Computed values

Ba3P2O2Te6 (space group P-3m1, trigonal); HSE06; theoretical bandgap 0.45 eV
ZrSn3S6Te2 (space group P3m1, trigonal); HSE06+D3(BJ); theoretical bandgap 0.00 eV
Pb2CuInO3S (space group P4/nmm); M06-SX; theoretical bandgap 1.34 eV
Au5AgSb (space group P4/mmm, tetragonal), under biaxial strain of -3% in the (100) plane; SCAN+rVV10; theoretical bandgap 0.00 eV
BaVSbO6 (space group P312, trigonal); HSE06; theoretical bandgap 3.05 eV
Hf2WS2Se4 (space group P3m1); r2SCAN+D3(BJ); theoretical bandgap 0.00 eV
RuFeCoGa (space group P42/mmc); HSE06; theoretical bandgap 0.00 eV
alpha-Sn2P2O7; r²SCAN; theoretical bandgap 3.72 eV